Calculated properties

We ran LDA on WAl₂Cu intermetallic (P4/mmm) and found that its volume per atom is 14 A^3/atom.
When F6 N1 S2 Sb1 (C2/m) (under an applied pressure of 2 GPa) is calculated with r2SCAN+D3(BJ), the volume per atom is 15 A^3/atom.
We ran HSE06 on Hf₂AlGe₂ (hafnium aluminum germanide) (C2/m) and found that its volume per atom is 18 A^3/atom.
When Ge4 Si1 Sn5 (Imm2) (under an applied pressure of 6 GPa) is calculated with BLYP, the volume per atom is 28 A^3/atom.
We ran r2SCAN+D4 on GaAl3P3Sb (Pmm2) and found that its volume per atom is 22 A^3/atom.
We ran r2SCAN on C3 Mo4 Si1 (Pmm2) and found that its volume per atom is 12 A^3/atom.
We ran HSE06 on PdAu3Zn4 (P4/mmm) and found that its volume per atom is 15 A^3/atom.
We ran LDA on Sr₃SnO₄ (strontium tin oxide) (Amm2) and found that its volume per atom is 16 A^3/atom.